Computed values

Ga1 I2 [No. 5], Br_I (site 2 of 2), 1 in every 16 substituted / HSE06 / mean distance between the dopant and the closest atom: 2.353 Å / volume change per atom: -1.293 %